First-principles data

## V_O + 2 F near the m-HfO2(001)/a-SiO2 interface, interface 1, 0.7 Å deep in the monoclinic HfO2
TASK results
remark: one site in one model; a metastable level in HSE06; includes a wider rearrangement of the stack; involves a charge at which the stack's own anions bond to each other; the same calculation in HSE06 missed its lab check
Fermi level above the monoclinic HfO2 VBM at which charge states +2 and +1 have equal formation energy: 0.58 eV